Simulation summary

Compound & Space group & Case & Theory & Remark & Theoretical max. energy gap near EF [eV] \\
\hline
tetragonal PbTiO3 & P4mm & Ru substituting for Pb, 1 in 8 & PBEsol & doubtful & 0.749 \\